GGA-PBEsol predicts that Rb2MgO2 in Ibam has a ΔE_f of -1.68 eV per atom.